## Hg₂SnSe₄ [I-4, tetragonal]
DFT (r2SCAN) results
density: 6.83 g/cm³
energy above competing phases: 1 meV/atom
cohesive energy: 2.37 eV/atom
expt.: density = 7.13 g/cm³ (thiogallate (defect chalcopyrite), calculated from lattice parameters, X-ray)

## SrMn₂SiP [P4/mmm, tetragonal]
DFT-PBE results
density: 4.91 g/cm³
energy above competing phases: 114 meV/atom
cohesive energy: 4.04 eV/atom
states at Fermi level: 0.54 per eV per atom

## Mn₂O₃(OH) [P2₁, monoclinic]
r2SCAN+U results
density: 4.73 g/cm³
energy above competing phases: 34 meV/atom
states at Fermi level: 0.14 per eV per atom

## CsLiO [P21/m]
r2SCAN+rVV10 results
density: 4.52 g/cm³
energy above competing phases: 35 meV/atom
cohesive energy: 3.31 eV/atom

## LiReN₂ [P6₃/mmc, hexagonal]
DFT (r2SCAN) results
density: 10.03 g/cm³
energy above competing phases: -239 meV/atom
cohesive energy: 5.30 eV/atom

## LiH₅TeO₆ [Pc, monoclinic]
r2SCAN+rVV10 results
density: 3.67 g/cm³
energy above competing phases: 7 meV/atom
cohesive energy: 3.78 eV/atom

## RuVO₅ [Cmc2₁, orthorhombic]
r2SCAN+U results
density: 3.68 g/cm³

## Mg₂VO₃ [C2/m, monoclinic]
r2SCAN+U results
density: 4.28 g/cm³
energy above competing phases: 0 meV/atom

## ZrP₂S₆ [P4₂/m, tetragonal]
DFT (r2SCAN) results
density: 2.60 g/cm³
energy above competing phases: -15 meV/atom
cohesive energy: 4.15 eV/atom

## YUSe₅ [Pmmn, orthorhombic]
DFT (r2SCAN) results
density: 7.43 g/cm³
energy above competing phases: 73 meV/atom
cohesive energy: 4.60 eV/atom
states at Fermi level: 0.23 per eV per atom

## calcium neptunate [R-3m, rhombohedral]
DFT-PBE results
density: 7.36 g/cm³
energy above competing phases: -8 meV/atom
cohesive energy: 6.19 eV/atom
states at Fermi level: 0.88 per eV per atom

## Li2MgAl [F-43m]
DFT-PBE results
density: 1.48 g/cm³
energy above competing phases: 21 meV/atom
cohesive energy: 2.16 eV/atom
states at Fermi level: 0.30 per eV per atom

## LaAuO₃ [C2/m, monoclinic]
DFT (r2SCAN) results
density: 8.33 g/cm³
energy above competing phases: 31 meV/atom
cohesive energy: 5.23 eV/atom

## CuCoSeCl [I2₁2₁2₁, orthorhombic]
DFT (r2SCAN) results
density: 4.75 g/cm³
energy above competing phases: 126 meV/atom
cohesive energy: 3.53 eV/atom

## cubic rubidium hexafluorogermanate [Fm-3m, cubic]
r2SCAN+rVV10 results
density: 4.02 g/cm³
energy above competing phases: 11 meV/atom
cohesive energy: 4.27 eV/atom

## ZnIn2SnN4 [Pm]
DFT (r2SCAN) results
density: 6.69 g/cm³
energy above competing phases: 38 meV/atom
cohesive energy: 3.63 eV/atom

## ScPt₂Si [Cmcm, orthorhombic]
DFT (r2SCAN) results
density: 12.11 g/cm³
energy above competing phases: -4 meV/atom
cohesive energy: 6.23 eV/atom
states at Fermi level: 0.25 per eV per atom

## SrZnGe [P6₃/mmc, hexagonal]
DFT (r2SCAN) results
density: 5.08 g/cm³
cohesive energy: 2.99 eV/atom
states at Fermi level: 0.282 per eV per atom

## Ac₃Pd₄Bi [P-6, hexagonal]
DFT-PBE results
density: 10.15 g/cm³
energy above competing phases: 77 meV/atom
cohesive energy: 4.34 eV/atom
states at Fermi level: 0.54 per eV per atom

## GaVMo₂O₆ [R3, rhombohedral]
r2SCAN+U+rVV10 results
density: 6.23 g/cm³
energy above competing phases: 17 meV/atom

## TiTaRu₂ [Fm-3m, cubic]
DFT-PBE results
density: 11.67 g/cm³
energy above competing phases: -10 meV/atom
cohesive energy: 7.27 eV/atom
states at Fermi level: 0.90 per eV per atom

## SmTc₂ [P6₃/mmc, hexagonal]
DFT-PBE results
density: 10.08 g/cm³
states at Fermi level: 1.17 per eV per atom

## NiMnI2 [R3m]
r2SCAN+rVV10 results
density: 5.96 g/cm³
energy above competing phases: 290 meV/atom
cohesive energy: 3.14 eV/atom

## LiAlS2 [P41212]
r2SCAN+rVV10 results
density: 2.01 g/cm³
energy above competing phases: 34 meV/atom
cohesive energy: 4.32 eV/atom